- methylated amorphous SiO2 with 2.8 × 10¹⁴ Si-CH3/cm² and 1.4 × 10¹⁴ OH/cm² (SiOCH model), reaction O-H* + MoO2Br2 → O-MoO2Br* + HBr, supercell area 1.45 nm², p_gas = 10 Pa: transition-state theory on HSE06-D3(BJ)//r2SCAN+rVV10 (remark: not checked against measurements; one patch of a glass that a learned potential made; the slab may have a lower form) Arrhenius activation energy for desorption of the gaseous product at 250 °C 0.30 eV, log10 of the first-order rate constant for desorption of the gaseous product in s⁻¹ at 250 °C 11.7
- amorphous Si3N4 with 4.3 NH2 and 4.3 NH per nm², reaction N-H* + RuCpEt(CO)2 → N-RuEt(CO)2* + CpH (RuCpEt(CO)2 = dicarbonyl(cyclopentadienyl)(ethyl)ruthenium), 1.16 nm² cell, gas at 10 Pa: transition-state theory on HSE06-D3(BJ)//r2SCAN+rVV10 (remark: not checked against measurements; its edge-sharing tetrahedra may be unusually reactive; one patch of a glass that a learned potential made; the slab has a lower form) Arrhenius activation energy for desorption of the gaseous product at 250 °C 0.58 eV, log10 of the first-order rate constant for desorption of the gaseous product in s⁻¹ at 250 °C 11.4